Calculated properties

Task: estimate the PBEsol+D3(BJ) result for monoclinic gallium(III) oxide.
Answer: calculated lowest direct band-gap energy E_dir 2.248 eV
Measurements on it find a smallest direct gap of 4.76 eV (β, monoclinic).

Q: What does HSE06@PBE give for CsAu3Se2 (P-3m1)?
A: The calculated lowest direct band-gap energy E_dir is 2.542 eV.

Q: What does GW (G₀W₀@PBE) give for ScYAl2N4 (Pm)?
A: The calculated lowest direct band-gap energy E_dir is 3.595 eV.

Task: estimate the GGA-PBE result for CSiO4 (F-43m).
Answer: calculated lowest direct band-gap energy E_dir 5.783 eV

Task: estimate the HSE06 result for In3ScN4 (Pm).
Answer: calculated lowest direct band-gap energy E_dir 1.547 eV

Q: What does PBE0 give for In2Ga2AsSb3 (Cm) (under biaxial strain of +1.5% in the (001) plane, other dimensions fixed)?
A: The calculated lowest direct band-gap energy E_dir is 0.783 eV.

Q: What does PBE+D3(BJ) give for WMoS3Se (P3m1) (under biaxial strain of +2.4% in the (0001) plane)?
A: The calculated lowest direct band-gap energy E_dir is 1.320 eV.

Task: estimate the HSE06 result for GeSi5N8 (Pm).
Answer: calculated lowest direct band-gap energy E_dir 5.925 eV